* Si(001)-(2×1)-H surface with the in-plane lattice strained +3.0% from its unstrained value, neutral In atom on Si's site, 2.51 nm² cell: r2SCAN+rVV10 (remark: this method missed its lab check) segregation energy from the ninth atomic layer to the top atomic layer (negative if favourable) 0.09 eV, segregation energy from the ninth atomic layer to the second atomic layer (negative if favourable) -0.11 eV, segregation energy from the ninth atomic layer to the third atomic layer (between the dimer rows) (negative if favourable) -0.33 eV, segregation energy from the ninth atomic layer to the third atomic layer (under a dimer row) (negative if favourable) 0.26 eV, segregation energy from the ninth atomic layer to the fourth atomic layer (between the dimer rows) (negative if favourable) -0.19 eV, segregation energy from the ninth atomic layer to the fourth atomic layer (under a dimer row) (negative if favourable) 0.22 eV
* amorphous MoO3 with 4.1 OH/nm² (model of the native oxide on Mo), butylphosphonic acid adsorbed, 1.46 nm² cell: HSE06-D3(BJ)//r2SCAN+rVV10 (remark: not checked against measurements; one patch of a glass that a learned potential made) molecular adsorption energy (negative if bound) -1.70 eV
* N(Si)2 dangling-bond defect near the interfaces of Si3N4 with the polar faces of Al0.25Ga0.75N, 2.7 Å into the amorphous Si3N4 from interface 1, the metal face, (0001), of Al0.25Ga0.75N against Si3N4, total charge 0, reaction: N• + H2 → N-H + H: RPBE (remark: one path at one site in one model; the released atom ends up bonded, not free; not checked against measurements) forward barrier 0.18 eV, reverse barrier 1.50 eV, reaction energy (final less initial state) -1.31 eV
* α-cristobalite SiO2(101) with 4.9 Si-H per nm², etch step (*O)3SiH + HF(g) + NH3(g) → (*O)3SiF + H2(g) + NH3(g) (HF replacing H, with NH3 as the proton's relay), 1.63 nm² cell: rev-vdW-DF2//r2SCAN+rVV10 (remark: not checked against measurements) co-adsorption energy of both molecules before reaction (negative if bound) -0.89 eV, reaction energy (from the separated reactants to the separated products) -1.37 eV, reaction energy (from the separated reactants to the adsorbed products, before desorption) -1.62 eV, desorption energy of both gaseous products 0.25 eV
* gas-phase electron-impact dissociative ionization FeOF + e⁻ → F⁺ + FeO + 2e⁻: ωB97M-V//ωB97X-D3(BJ) (remark: not checked against measurements; a ground state's spin is unsure) thermochemical threshold energy at 0 K 22.35 eV
* PhEt adsorbed on Mo(110), PhEt: ethylbenzene: optB88-vdW//rev-vdW-DF2 (remark: the same calculation in rev-vdW-DF2 missed its lab check) adsorption energy (negative if bound) -2.48 eV, formation energy (against CH4(g) and H2(g)) 4.94 eV
* reactant complex of the gas-phase reaction Si(CH3)3(N(CH3)2) + Si(OH)2(OSiH3)2 → Si(CH3)3(OSi(OH)(OSiH3)2) + HN(CH3)2, singlet; second reactant: a molecular model of a geminal silanol; surface modeled: silica: ωB97X-D3(BJ) Si-N distance (bond that the reaction breaks) 1.77 Å, Si-N Mayer bond order (bond that the reaction breaks) 0.92, H-O distance (bond that the reaction breaks) 1.00 Å, H-O Mayer bond order (bond that the reaction breaks) 0.86, Si-O distance (bond that the reaction forms) 3.70 Å, Si-O Mayer bond order (bond that the reaction forms) 0.00
* aqueous oxidation of the Si-H bond of Si(SiH3)(NH2)(OH)-H (a cluster model of silicon with nitrogen) by H2O2, 3 further explicit waters, etchant at 1 mol/L, multistep oxidation: r2SCAN-D4/SMD//B3LYP-D4 (remark: this method missed its lab check) Gibbs energy of the reactant complex relative to the separated reactants (25 °C) 18.6 kJ/mol, Gibbs energy of the first transition state relative to the separated reactants (Si-O forms and H transfer, 25 °C) 39.7 kJ/mol, Gibbs energy of the first intermediate relative to the separated reactants (adduct, 25 °C) 41.6 kJ/mol, Gibbs energy of the second transition state relative to the separated reactants (3 H transfers, 25 °C) 32.9 kJ/mol, Gibbs energy of the second intermediate relative to the separated reactants (adduct, 25 °C) -24.2 kJ/mol, Gibbs energy of the third transition state relative to the separated reactants (H-O forms, Si-H breaks, O-O breaks and 2 H transfers, 25 °C) 10.3 kJ/mol